First-principles data

| Compound | Symmetry | Case | Theory | Formation energy at the VBM for charge state +2 [eV] | Formation energy at the VBM for charge state +1 [eV] | Formation energy at the VBM for charge state 0 [eV] | Formation energy at the VBM for charge state -1 [eV] | Formation energy at the VBM for charge state -2 [eV] |
|---|---|---|---|---|---|---|---|---|
| 2H-WTe2 | P63/mmc | Te on W's site, in the growth that favours it most | r²SCAN+rVV10 with HSE06 band edges | 2.81 | 2.91 | 3.21 | 3.96 | 4.83 |